{"formula": "monoclinic ordered Sn0.5Si1.5GeC", "sg": "Pm, no. 6", "case": "V_Si^× defect (site 6 of 6), 32-atom cell", "xc": "HSEsol", "density of states within about 0.4 eV of the Fermi level [states/eV per atom]": 0.108}
{"formula": "orthorhombic Ta2LaN4", "sg": "Cmcm, no. 63", "case": "Lu_La defect, 1 in 6", "xc": "MACE-MPA-0 (machine-learned potential)", "substitution energy [eV]": -0.35}
{"formula": "Ca3RhCu", "sg": "Pmmn", "xc": "optB88-vdW", "remark": "doubtful", "density of states within about 0.2 eV of the Fermi level [states/eV per atom]": 0.543}
{"formula": "Ga4AlN2P3", "sg": "R3m", "case": "Pb substituting for Ga (site 3 of 4), 1 in 12", "xc": "DFT-r2SCAN", "substitution energy [eV]": 1.04}
{"formula": "tetragonal NiBaSi", "sg": "P4/nmm, no. 129", "case": "(100) surface, 12.0 Å film", "xc": "rMS-RPBEl", "remark": "doubtful: it includes the strain energy of another functional's geometry", "surface energy [J/m2]": 0.71}
{"formula": "monoclinic ordered Mg0.5Cd0.5TiN2", "sg": "Pc, no. 7", "xc": "optB88-vdW", "hole mass (harmonic mean over directions) [m_e]": 1.019}
{"formula": "hexagonal Fe6MnGe6", "sg": "P6/mmm, no. 191", "xc": "PBEsol+DMFT", "largest lasting moment of a d shell in the paramagnet [μB]": 3.469, "largest instantaneous moment of a d shell [μB]": 3.626}
{"formula": "tetragonal V3Ti", "sg": "P4/nmm, no. 129", "case": "(100) surface, 7.5 Å film", "xc": "r2SCAN+rVV10", "density of states within about 0.2 eV of the Fermi level [states/eV per atom]": 1.157}
{"formula": "orthorhombic BaNiF4 (barium nickel tetrafluoride)", "sg": "Cmc21, no. 36", "case": "(010) surface, 14.4 Å film", "xc": "DFT-HSE06", "largest spin moment on one atom [μB]": 1.799}
{"formula": "orthorhombic Zr3CAs", "sg": "Cmcm, no. 63", "xc": "DFT-HSE06", "density of states within about 0.4 eV of the Fermi level [states/eV per atom]": 0.327}
{"formula": "monoclinic ordered GeSe0.4Te0.6", "sg": "Cm, no. 8", "xc": "DFT-r2SCAN", "lattice constant a [Å]": 7.674, "lattice constant b [Å]": 4.092, "lattice constant c [Å]": 16.79}
{"formula": "trigonal PtB (platinum monoboride)", "sg": "P-3m1, no. 164", "case": "(11-20) surface, 9.2 Å film", "xc": "DFT-r2SCAN", "density of states within about 0.2 eV of the Fermi level [states/eV per atom]": 0.263}